r2SCAN+U gives Zn5Ni24MnO30 [C2/m] a formation energy of -1.31 eV atom⁻¹.